DFT results

At the r²SCAN level, mode I cleavage on (10$\bar{1}$1) in yttrium (P6$_3$/mmc) (cut between atomic planes 2.32 Å apart) (remark: a lower, probably false magnetic state was set aside) shows an areal density of broken bonds of 29.1 per nm² and an elastic stiffness C′_33 (x′_3 along the plane normal) of 73 GPa.

At the r²SCAN level, cleavage on the (0001) plane of Mg (P63/mmc) (cut between atomic planes 2.57 Å apart) shows an areal density of broken bonds of 34.4 per nm² and an elastic stiffness C′_33 (x′_3 along the plane normal) of 77 GPa.